Calculated properties

PBEsol gives V2Ir3Mg in P4/mmm a bulk modulus of 217 GPa.